crystal  space group  system  method  remark  result
orthorhombic SeO2  Pmc21  -  PBEsol+D3  -  computed Eg 3.52 eV
tetragonal Zn4Sb2IBr  I-4  on the lattice of Zn4As2IBr  r²SCAN  without LO-TO splitting  highest optical phonon frequency at Γ 267 cm^-1
hexagonal SrO  P63/mmc  started as P63/mmc  r²SCAN  -  ΔE relative to the B1 phase 86.30 meV atom⁻¹
tetragonal LaVO4  I41/a  started as C2/c  LDA  -  heat of formation -3.33 eV atom⁻¹
Ti2Ag  I4/mmm  -  AM05  -  density of electronic states g(E) within roughly 0.2 eV on either side of the Fermi level 0.753 states/eV per atom; mean carrier speed at the Fermi energy 3.154 10⁵ m/s
hexagonal FeAl2Si  P63/mmc  -  HSE06  -  atomic volume 12.9 Å³/atom
tetragonal Ag2AlGaS4  I-4  -  PBEsol  -  atomic volume 20.8 Å³/atom
HfAuCuIn  F-43m  -  r²SCAN  -  C44 63.54 GPa; Poisson's ratio (Hill) 0.384; polycrystalline longitudinal elastic wave velocity vl 3.811 km s⁻¹; transverse sound velocity vt of the polycrystalline aggregate 1.653 km s⁻¹; ΘD (elastic) 213.4 K